NiGa4 (I4/mmm) was studied in PBEsol, where its E_form equals -0.2 eV atom⁻¹. Mn2CoPd (P4/mmm) was studied in LDA, where its density of states within about 0.2 eV of the Fermi energy equals 0.536 states/eV per atom, its average electron speed at the Fermi level equals 3.444 10⁵ m/s, its spin polarization ratio near the Fermi energy equals 44.20 % and its maximum spin magnetic moment on a single atom equals 3.366 μB. ZnIn2SiO6 (P4/mmm) was studied in PBEsol (remark: without LO-TO splitting), where its maximum zone-center phonon frequency (no LO-TO splitting) equals 845 cm⁻¹. PbCa3O4 (C2/m) was studied in PBE, where its E_form equals -2.4 eV atom⁻¹.